DFT results

Formula & Symmetry & System & Theory & Result \\
\hline
CaCd3O4 & Pm-3m & - & r2SCAN+rVV10 & calculated band gap 0.43 eV \\
Cd2AsI & Pmn21 & - & r2SCAN+rVV10 & crystal density 5.36 g/cm^3; signed distance to the hull of all other phases (positive above) 78 meV atom⁻¹; cohesive energy 2.08 eV per atom \\
InNb₂Zr₂ & P4/nmm & - & PBEsol & ω_log 12.0 meV; intrinsic London penetration depth 63 nm; ξ0 (clean limit) 35 nm; Fermi-surface variation of the superconducting energy gap Δ 57 %; λ⟨ω²⟩ 227 meV² \\
cubic pyrochlore yttrium pyrogermanate & - & temperature: 300 & Boltzmann equation in r2SCAN & lattice thermal conductivity (κxx + κyy + κzz)/3 at 300 K (r2SCAN, BTE) 7.79 W/(m K); lowest directional κL at 300 K (r2SCAN) 7.80 W/(m K); ratio of κL in the most conductive direction to that in the least conductive at 300 K (Boltzmann transport, r²SCAN) 1.00; mean fractional phonon linewidth at T = 300 K from r²SCAN Boltzmann transport calculations 2.31 %; Wigner coherence term as a fraction of the total lattice thermal conductivity at 300 K (r2SCAN, Boltzmann transport) 7.50 % \\
CaGe2O5 & Pbam & - & r2SCAN & bulk modulus B 167 GPa \\
AgCu₃ & P4/nmm & (001) surface plane & r2SCAN & work function 4.34 eV \\
half-Heusler CoZrSb & F4̄3m & - & r2SCAN & crystal density 8.09 g/cm^3; signed distance to the hull of all other phases (positive above) -222 meV atom⁻¹; cohesive energy 5.09 eV per atom \\
ordered In₀.₅Ga₀.₅S & P6₃mc & - & r2SCAN+rVV10 & crystal density 4.32 g/cm^3; signed distance to the hull of all other phases (positive above) 43 meV atom⁻¹; cohesive energy 3.64 eV per atom \\
Pt₂NiFe & P4/mmm & - & r2SCAN & largest atomic magnetic moment 3.30 Bohr magnetons; saturation magnetisation μ_0M_s 1.04 T; abs(P(EF)) 68 %; min(E_non-FM) − EFM 20.4 meV per magnetic atom \\
Ti7TaC8 & Fm-3m & - & r2SCAN & modulus of rigidity 208 GPa; Young's modulus E 498 GPa \\
VSnO₂ & R3̄m & - & r2SCAN & formation energy from the elements -1.88 eV per atom \\
GeN & Cmc2₁ & - & r2SCAN & r2SCAN-calculated ε_inf 5.89 \\
Ag2ZnSiTe4 & I-42m & temperature: 300 & Boltzmann equation in r2SCAN & lattice thermal conductivity (κxx + κyy + κzz)/3 at 300 K (r2SCAN, BTE) 1.41 W/(m K); lattice thermal conductivity along the least conductive direction at 300 K (BTE, r2SCAN) 1.08 W/(m K); ratio of κL in the most conductive direction to that in the least conductive at 300 K (Boltzmann transport, r²SCAN) 1.46; mean fractional phonon linewidth at T = 300 K from r²SCAN Boltzmann transport calculations 3.83 %; Wigner coherence term as a fraction of the total lattice thermal conductivity at 300 K (r2SCAN, Boltzmann transport) 7.42 % \\
Ti₃HfN₅ & Cm & - & r2SCAN & net magnetic moment μ 0.00 μB/atom \\
GeSiBr & P3̄m1 & - & HSE06 & calculated direct band gap 1.26 eV \\
Ba3LaLu2ScO9 & R3 & - & Boltzmann equation in the hybrid HSE06 & proportion of κ_lat carried by interband phonon tunnelling at 300 K in HSE06 23 %; mean fractional phonon linewidth ⟨Γ/ω⟩ at T = 300 K from HSE06 4.4 %; average lattice thermal conductivity at 300 K from the Boltzmann transport equation (HSE06) 1.85 W/(m K) \\
ZnAs₂Cl₂ & P2/m & - & r2SCAN with the gap of HSE06, with independent particles & imaginary part of the film's refractive index at 193 nm 1.24; optical constant n of the film at a wavelength of 193 nm 1.96 \\
Zr₄ScB₄C₃ & P3m1 & - & r2SCAN & V/N 11.7 A^3/atom \\
RuTiYO₆ & P312 & - & r2SCAN & modulus of rigidity 73 GPa; Young's modulus E 191 GPa \\
AgRh2Ir3Sb4Te2Se6 & P-3 & - & LDA & net magnetic moment μ 0.00 μB/atom \\
AlLiSi₃C₄ & Pmn2₁ & - & r2SCAN & formation energy from the elements -0.14 eV per atom \\
Sr2ZnF2 & I4/mmm & - & r2SCAN & V/N 22.8 A^3/atom \\
SnF₃ & R3̄ & - & a fit to the RPA's screening (on r2SCAN's bands) & range-separation parameter μ 1.29 Å⁻¹ \\
Ag₂TiC & I4/mmm & - & r2SCAN & electrical resistivity of a square nanowire 8 nm wide at 300 K (r2SCAN) 22.1 uOhm cm \\